crystal & case & theory & remark & result \\
\hline
amorphous gallium zinc oxide with an atomic Ga:Zn ratio of 1:2 & Zn atom (neighbours O at 1.96, 1.98, 2.00 and 2.21 Å; nearest metal Ga at 2.88 Å; 2.46 Å from the defect) at an O vacancy (charge +1; the missing O was bonded to 2 Ga and 1 Zn; nearest metals Ga at 1.7 Å, Zn at 1.9 Å, Zn at 2.5 Å, Ga at 3.2 Å and Zn at 3.6 Å) & r²SCAN & a learned potential made the glass; this form is never the stable one in HSE06 & site-projected s spin magnetisation (PAW sphere) 0.002 electrons; p-orbital spin population in the atom's PAW sphere 0.004 electrons; on-site d spin population (PAW sphere) 0.006 electrons \\
amorphous InGaZnO4 & H atom (neighbours Zn at 1.78 Å (which has 4 O), Zn at 1.84 Å (4 O); nearest O at 2.36 and 2.58 Å) with the most spin in its sphere at an O vacancy holding two H (charge +1; as two H on metals; the missing O was bonded to 2 In, 1 Ga and 1 Zn; nearest metals Ga at 2.1 Å, In at 2.2 Å, Zn at 2.3 Å, In at 2.5 Å and Zn at 3.2 Å) & HSE06 on r²SCAN geometries & a learned potential made the glass; the structure isn't a minimum in HSE06; this form is never the stable one in HSE06 & site-projected s spin magnetisation (PAW sphere) 0.224 electrons \\
amorphous In-Ga-Zn oxide (In:Ga:Zn = 5:1:6) & H atom (neighbours Zn at 1.72 Å (which has 3 O), Zn at 1.79 Å (3 O); nearest O at 2.58 and 2.65 Å) with the most spin in its sphere at interstitial H (charge 0; as H on metal; nearest metals Zn at 1.7 Å, Zn at 1.8 Å, Ga at 2.9 Å, In at 3.0 Å and Zn at 3.1 Å) & r²SCAN & a learned potential made the glass; the structure isn't a minimum in HSE06; this form is never the stable one in HSE06 & site-projected s spin magnetisation (PAW sphere) 0.121 electrons \\
Ga$_{2}$O$_{3}$ in the amorphous phase & O atom (neighbours Ga at 1.86 Å (which has 4 O), Ga at 2.01 Å (4 O), Ga at 2.05 Å (5 O), Ga at 2.29 Å (4 O); 2.35 Å from the defect) at an O vacancy holding one H (charge 0; as H on metal; the missing O was bonded to 3 Ga; nearest metals Ga at 1.7 Å, Ga at 1.9 Å, Ga at 2.1 Å, Ga at 2.8 Å and Ga at 3.1 Å) & r²SCAN & a learned potential made the glass; this form is never the stable one in HSE06 & site-projected s spin magnetisation (PAW sphere) 0.022 electrons; p-orbital spin population in the atom's PAW sphere 0.077 electrons \\
amorphous indium zinc oxide with an atomic In:Zn ratio of 2:1 & O atom (neighbours Zn at 1.99 Å (which has 4 O), Zn at 2.00 Å (4 O), In at 2.06 Å (5 O), In at 2.12 Å (5 O); 2.47 Å from the defect) at an O vacancy holding two H (charge +1; as two H on metals; the missing O was bonded to 3 In and 1 Zn; nearest metals In at 2.2 Å, In at 2.2 Å, In at 2.5 Å, Zn at 2.6 Å and In at 3.3 Å) & LAK on r²SCAN geometries & a learned potential made the glass; the structure isn't a minimum in HSE06; this form is never the stable one in HSE06 & site-projected s spin magnetisation (PAW sphere) 0.004 electrons; p-orbital spin population in the atom's PAW sphere 0.102 electrons \\
amorphous In-Ga-Zn-O (In:Ga:Zn = 1:1:2) & O atom (neighbours Zn at 1.90 Å (which has 4 O), Zn at 1.94 Å (4 O), Zn at 2.06 Å (4 O), In at 2.28 Å (4 O); 3.19 Å from the defect) at an O vacancy holding one H (charge 0; as H on metal; the missing O was bonded to 1 In and 2 Zn; nearest metals In at 1.6 Å, Zn at 2.2 Å, Zn at 2.4 Å, Zn at 3.1 Å and Ga at 3.4 Å) & LAK on r²SCAN geometries & a learned potential made the glass; it may ionize in a larger cell; this form is never the stable one in HSE06 & site-projected s spin magnetisation (PAW sphere) 0.007 electrons; p-orbital spin population in the atom's PAW sphere 0.078 electrons \\
amorphous gallium zinc oxide with an atomic Ga:Zn ratio of 5:1 & H atom (neighbours Ga at 1.67 Å (which has 3 O), Ga at 1.88 Å (3 O); nearest O at 2.71 and 2.72 Å) at an O vacancy holding one H (charge 0; as H on metal; the missing O was bonded to 3 Ga; nearest metals Ga at 1.8 Å, Ga at 1.9 Å, Ga at 2.8 Å, Ga at 2.9 Å and Zn at 3.4 Å) & r²SCAN & a learned potential made the glass; the structure isn't a minimum in HSE06; this form is never the stable one in HSE06 & site-projected s spin magnetisation (PAW sphere) 0.022 electrons \\
amorphous indium gallium oxide with an atomic In:Ga ratio of 1:1 & Ga atom (neighbours O at 1.83, 1.83 and 1.86 Å; nearest metal Ga at 3.09 Å; 1.72 Å from the defect) at an O vacancy (charge +1; the missing O was bonded to 1 In and 2 Ga; nearest metals Ga at 1.7 Å, In at 1.9 Å, Ga at 2.6 Å, Ga at 3.3 Å and In at 3.4 Å) & LAK on r²SCAN geometries & a learned potential made the glass; this form is never the stable one in HSE06 & site-projected s spin magnetisation (PAW sphere) 0.042 electrons; p-orbital spin population in the atom's PAW sphere 0.074 electrons; on-site d spin population (PAW sphere) 0.012 electrons \\
amorphous indium zinc oxide with an atomic In:Zn ratio of 1:3 & O atom (neighbours Zn at 1.97 Å (which has 4 O), Zn at 1.99 Å (4 O), Zn at 2.00 Å (4 O), Zn at 2.17 Å (5 O); 2.41 Å from the defect) at interstitial H (charge 0; as H on metal; nearest metals Zn at 1.8 Å, Zn at 1.8 Å, Zn at 2.4 Å, Zn at 3.0 Å and Zn at 3.1 Å) & r²SCAN & a learned potential made the glass; the structure isn't a minimum in HSE06; this form is never the stable one in HSE06 & site-projected s spin magnetisation (PAW sphere) 0.004 electrons; p-orbital spin population in the atom's PAW sphere 0.151 electrons \\
amorphous gallium zinc oxide with an atomic Ga:Zn ratio of 2:1 & H atom (neighbours Ga at 1.58 Å (which has 3 O), Zn at 1.92 Å (3 O); nearest O at 2.53 and 2.62 Å) at an O vacancy holding one H (charge 0; as H on metal; the missing O was bonded to 2 Ga and 1 Zn; nearest metals Ga at 1.9 Å, Ga at 2.0 Å, Zn at 2.1 Å, Ga at 2.6 Å and Zn at 3.1 Å) & LAK on r²SCAN geometries & a learned potential made the glass; this form is never the stable one in HSE06 & site-projected s spin magnetisation (PAW sphere) 0.001 electrons \\
amorphous In-Ga-Zn oxide (In:Ga:Zn = 1:3:2) & Ga atom (neighbours O at 1.82, 1.85, 1.86 and 1.92 Å; nearest metal In at 3.01 Å; 4.53 Å from the defect) at an O vacancy (charge +1; the missing O was bonded to 2 In, 1 Ga and 1 Zn; nearest metals In at 2.0 Å, In at 2.0 Å, Ga at 2.2 Å, Zn at 2.5 Å and Zn at 3.6 Å) & HSE06 on r²SCAN geometries & a learned potential made the glass; this form is never the stable one in HSE06 & site-projected s spin magnetisation (PAW sphere) 0.008 electrons; p-orbital spin population in the atom's PAW sphere 0.009 electrons; on-site d spin population (PAW sphere) 0.001 electrons \\
amorphous In-Ga-Zn-O (In:Ga:Zn = 2:1:2) & O atom (neighbours Zn at 2.02 Å (which has 3 O), Zn at 2.09 Å (4 O), In at 2.15 Å (5 O), In at 2.18 Å (6 O); 2.74 Å from the defect) at an O vacancy (charge +1; the missing O was bonded to 1 In and 3 Zn; nearest metals Zn at 1.6 Å, Zn at 1.9 Å, In at 2.5 Å, Zn at 3.2 Å and Zn at 3.5 Å) & r²SCAN & a learned potential made the glass; this form is never the stable one in HSE06 & site-projected s spin magnetisation (PAW sphere) 0.004 electrons; p-orbital spin population in the atom's PAW sphere 0.025 electrons \\
amorphous indium gallium oxide with an atomic In:Ga ratio of 1:5 & Ga atom (neighbours O at 1.82, 1.86 and 1.95 Å; nearest metal Ga at 2.79 Å; 1.83 Å from the defect) with the most spin in its sphere at an O vacancy (charge +1; the missing O was bonded to 3 Ga; nearest metals Ga at 1.8 Å, Ga at 2.2 Å, Ga at 2.2 Å, Ga at 2.7 Å and Ga at 3.4 Å) & LAK on r²SCAN geometries & a learned potential made the glass; this form is never the stable one in HSE06 & site-projected s spin magnetisation (PAW sphere) 0.165 electrons; p-orbital spin population in the atom's PAW sphere 0.118 electrons; on-site d spin population (PAW sphere) -0.001 electrons \\
amorphous gallium zinc oxide with an atomic Ga:Zn ratio of 1:1 & O atom (neighbours Ga at 1.83 Å (which has 3 O), Ga at 1.86 Å (4 O), Zn at 1.94 Å (4 O); 5.49 Å from the defect) at an O vacancy holding one H (charge 0; as H on metal; the missing O was bonded to 3 Ga; nearest metals Ga at 1.8 Å, Ga at 1.9 Å, Ga at 2.3 Å, Zn at 3.1 Å and Zn at 3.2 Å) & LAK on r²SCAN geometries & a learned potential made the glass; this form is never the stable one in HSE06 & site-projected s spin magnetisation (PAW sphere) 0.005 electrons; p-orbital spin population in the atom's PAW sphere 0.091 electrons \\
amorphous In-Ga-Zn-O (In:Ga:Zn = 3:2:1) & O atom (neighbours In at 2.05 Å (which has 5 O), In at 2.15 Å (5 O), In at 2.16 Å (6 O); 3.01 Å from the defect) at an O vacancy (charge +1; the missing O was bonded to 2 In and 1 Ga; nearest metals In at 1.8 Å, In at 2.1 Å, Ga at 2.3 Å, In at 3.0 Å and Ga at 3.4 Å) & r²SCAN & a learned potential made the glass; it may ionize in a larger cell; this form is never the stable one in HSE06 & site-projected s spin magnetisation (PAW sphere) 0.006 electrons; p-orbital spin population in the atom's PAW sphere 0.029 electrons \\
amorphous indium gallium oxide with an atomic In:Ga ratio of 1:2 & O atom (neighbours Ga at 1.89 Å (which has 4 O), Ga at 1.95 Å (4 O), Ga at 2.11 Å (4 O), In at 2.38 Å (6 O); 2.81 Å from the defect) at an O vacancy (charge +1; the missing O was bonded to 2 In and 1 Ga; nearest metals Ga at 1.9 Å, In at 2.7 Å, Ga at 3.0 Å, Ga at 3.2 Å and In at 3.2 Å) & LAK on r²SCAN geometries & a learned potential made the glass; it may ionize in a larger cell; this form is never the stable one in HSE06 & site-projected s spin magnetisation (PAW sphere) 0.009 electrons; p-orbital spin population in the atom's PAW sphere 0.060 electrons \\